DFT results

cubic GdB$_{12}$ (Fm-3m), (110) slab, top layer half a layer of GdB$_2$, then 5 B; r²SCAN; isotropic part of the surface stress tensor (positive for tension) 0.5 N/m